Q: What does r2SCAN give for NaTbO2 (I41/amd)?
A: The E_f is -3.05 eV/atom.

Q: What does r2SCAN give for L12 PuPt3?
A: The E_f is -0.87 eV/atom.
Measurements on PuPt3 (Pm-3m) find a formation enthalpy of -219 kJ/mol, or -0.568 eV/atom (298 K, Knudsen effusion mass spectrometry).

Q: What does r2SCAN+rVV10 give for Sc2SnTe4 (C2/m)?
A: The E_f is -1.07 eV/atom.

Task: estimate the r2SCAN+rVV10 result for YSbSe3 (P21/m).
Answer: E_f -1.21 eV/atom

Task: estimate the r2SCAN+U result for K2MnV2O7 (P-421m).
Answer: E_f -2.39 eV/atom

Q: What does r2SCAN give for LaIr2O6 (P-31m)?
A: The E_f is -1.66 eV/atom.

Q: What does r2SCAN give for T′-phase neodymium cuprate?
A: The E_f is -2.83 eV/atom.

Q: What does r2SCAN give for ZnAlON (Pca21)?
A: The E_f is -1.69 eV/atom.

Q: What does r2SCAN+U give for Mg2FeRuO6 (R3)?
A: The E_f is -2.08 eV/atom.

Q: What does r2SCAN give for Zn2NCl (Pna21)?
A: The E_f is -0.65 eV/atom.

Q: What does r2SCAN give for LaY3V4O16 (C222)?
A: The E_f is -3.28 eV/atom.

Q: What does r2SCAN give for Ca2V2O7(O2) (C2/c)?
A: The E_f is -2.52 eV/atom.

Q: What does r2SCAN give for Bi2ZnB2O7 (Pba2)?
A: The E_f is -1.94 eV/atom.

Task: estimate the r2SCAN result for orthorhombic BaZn2As2.
Answer: E_f -0.84 eV/atom

Task: estimate the r2SCAN+U result for Cu2CoSiO5 (C2/m).
Answer: E_f -1.67 eV/atom

Q: What does r2SCAN give for Ag4TiS4 (I-42m)?
A: The E_f is -0.57 eV/atom.

Q: What does r2SCAN give for melilite-type Eu2MgSi2O7?
A: The E_f is -3.19 eV/atom.

Q: What does r2SCAN give for YbNiAl2 (Cmcm)?
A: The E_f is -0.59 eV/atom.

Q: What does r2SCAN+U give for BaWF7 (P21/m)?
A: The E_f is -3.32 eV/atom.

Task: estimate the r2SCAN result for Ba2B2O5 (barium pyroborate) (P21/c).
Answer: E_f -2.97 eV/atom

Q: What does r2SCAN+rVV10 give for BaAgBiTe3 (P21/m)?
A: The E_f is -0.84 eV/atom.

Q: What does r2SCAN give for BaBiO(BO3) (Pnma)?
A: The E_f is -2.40 eV/atom.

Q: What does r2SCAN give for Ba3Cu2Al2F16 (P21)?
A: The E_f is -3.51 eV/atom.

Task: estimate the r2SCAN+rVV10 result for V2O5 (vanadium pentoxide) (Pnma).
Answer: E_f -2.48 eV/atom
As measured, V2O5 (Pmmn) has a formation enthalpy of -373 kcal/mol, or -2.311 eV/atom (298 K).

Task: estimate the r2SCAN+U result for TiP3O9 (titanium(III) metaphosphate) (Cc).
Answer: E_f -2.61 eV/atom

Q: What does r2SCAN+rVV10 give for HgIn4As4Se (R3m)?
A: The E_f is -0.34 eV/atom.

Q: What does r2SCAN give for Y4O4Se3 (Amm2)?
A: The E_f is -3.11 eV/atom.

Q: What does r2SCAN give for Li2ZnGeO4 (Pmn21)?
A: The E_f is -2.04 eV/atom.

Task: estimate the r2SCAN result for Ca6ZrS8 (Fm-3m).
Answer: E_f -2.33 eV/atom

Task: estimate the r2SCAN result for SC16 GaAs (Pa-3).
Answer: E_f -0.29 eV/atom
In experiments on GaAs (zincblende, F-43m), the formation enthalpy is -74 kJ/mol.

Q: What does r2SCAN give for Ba7Pt(BO3)6 (R-3)?
A: The E_f is -2.80 eV/atom.

Q: What does r2SCAN give for Lu2Ti4O11 (C2/c)?
A: The E_f is -3.51 eV/atom.